At the PBE+rVV10L level, LiBaBi (P-6m2) shows a calculated band gap Eg of 0.30 eV. At the DFT-PBEsol level, a (10-10) slab of Hf3Sb2S3 (P-62m) (12.5 Å film) shows a work function Φ of 4.41 eV. At the DFT-PBE level, a two-dimensional crystal of ordered Sn0.75Ge0.25S (remark: doubtful) shows an E_vac − E_VBM of 4.82 eV. According to r²SCAN+D3(BJ), substitutional arsenic on the sulfur site in ordered HfS0.5Se1.5 (P3m1) (1 in 4) (remark: doubtful) has a cell spin magnetic moment of 0.224 Bohr magnetons and a largest local spin magnetic moment μ_spin of 0.037 Bohr magnetons.